{"compound": "ordered NbAs0.5P0.5", "space_group": "Imm2, #44", "system": "(010) surface, 6.8 Å film", "method": "SevenNet-0 (machine-learned potential)", "surface energy σ [J/m^2]": 1.91}
{"compound": "α-cristobalite silica", "space_group": "P4_12_12, #92", "system": "(100) surface, 7.6 Å film", "method": "MACE-MPA-0 (machine-learned potential)", "surface energy σ [J/m^2]": 0.52, "experiment": "SiO2 (amorphous): mean surface energy = 0.259 J/m² (296 K, surface enthalpy, dried precipitated silica gel, heat of solution calorimetry)"}
{"compound": "ordered Zr0.8Ti0.2C", "space_group": "C2/m, #12", "system": "(100) surface, 19.0 Å film", "method": "PET-MAD-S 1.6 (machine-learned potential)", "surface energy σ [J/m^2]": 3.85}
{"compound": "B11 TiCu", "system": "(100) surface, 4.7 Å film", "method": "SevenNet-l3i5 (machine-learned potential)", "surface energy σ [J/m^2]": 1.84}
{"compound": "theta-alumina", "system": "(100) surface, 11.6 Å film", "method": "PBE+D4", "remark": "doubtful: it includes the strain energy of another functional's geometry", "surface energy σ [J/m^2]": 0.95, "experiment": "Al2O3 (phase not stated): mean surface energy = 0.905 J/m² (polycrystal)"}
{"compound": "ordered FeGe0.5Si0.5", "space_group": "P2_1, #4", "system": "(001) surface, 9.2 Å film", "method": "SevenNet-0 (machine-learned potential)", "surface energy σ [J/m^2]": 1.64}
{"compound": "Co", "space_group": "Fm-3m", "system": "(001) surface, 3.5 Å film", "method": "PBE", "surface energy σ [J/m^2]": 2.42, "experiment": "Co (Fm-3m): mean surface energy = 1.95 J/m² (solid at melting point)"}
{"compound": "Pb2SnSe2Te", "space_group": "I4/mmm, #139", "system": "(110) surface, 12.2 Å film", "method": "PBEsol", "remark": "doubtful: it includes the strain energy of another functional's geometry", "surface energy σ [J/m^2]": 0.24}
{"compound": "CdSiCTe", "space_group": "R3m", "system": "(11-20) surface, 3.9 Å film", "method": "PET-OMat-S (machine-learned potential)", "surface energy σ [J/m^2]": 0.34}
{"compound": "K2HgO2", "space_group": "I4/mmm, #139", "system": "(100) surface, 7.8 Å film", "method": "PBEsol", "surface energy σ [J/m^2]": 0.40}
{"compound": "Na2Li4InSb", "space_group": "R-3m", "system": "(10-10) surface, 5.6 Å film", "method": "PBE", "remark": "doubtful: it includes the strain energy of another functional's geometry", "surface energy σ [J/m^2]": 0.56}
{"compound": "Al2NP", "space_group": "P3m1", "system": "(11-20) surface, 5.2 Å film", "method": "PW91", "remark": "doubtful: it includes the strain energy of another functional's geometry", "surface energy σ [J/m^2]": 0.77}
{"compound": "N-melilite (Y2Si3N4O3)", "system": "(100) surface, 11.5 Å film", "method": "WC", "surface energy σ [J/m^2]": 2.70}
{"compound": "ordered Hg0.25Zn0.75S", "space_group": "P3m1, #156", "system": "(11-20) surface, 9.6 Å film", "method": "PET-OMAD-S (machine-learned potential)", "surface energy σ [J/m^2]": 0.32}
{"compound": "Ga2InSb3", "space_group": "P3m1, #156", "system": "(11-20) surface, 6.6 Å film", "method": "PET-MAD-S 1.6 (machine-learned potential)", "surface energy σ [J/m^2]": 0.52}
{"compound": "Ga2Al2P3As", "space_group": "Cm, #8", "system": "(010) surface, 7.9 Å film", "method": "r2SCAN+rVV10", "remark": "doubtful: it includes the strain energy of another functional's geometry", "surface energy σ [J/m^2]": 1.04}